magnesium titanium oxide MgTi4O8 [R-3m], (0001) biaxial strain, ε = +0.5%; MACE-MPA-0 (machine-learned potential); mean atomic volume 11.7 Å^3/atom
lanthanum tantalum selenide LaTaSe4 [Cmc21], at a pressure of 1 GPa; PET-OMat-S (machine-learned potential); mean atomic volume 26.2 Å^3/atom
Zr3Ta3Sb4 [Amm2]; PET-OMat-S (machine-learned potential); mean atomic volume 21.5 Å^3/atom
PtNiGe2 [Pmc21], -1.2% biaxial strain in the (001) plane; PET-MAD-S 1.6 (machine-learned potential); mean atomic volume 14.7 Å^3/atom